With r2SCAN, we obtain for orthorhombic tungsten molybdenum germanide (WMo4Ge10) (Fmmm) a density of states within about 0.4 eV of the Fermi level of 0.204 states/eV per atom.

With HSE06, we obtain for Y2AuCuSi2 (P-6m2) a density of states within about 0.4 eV of the Fermi level of 0.309 states/eV per atom.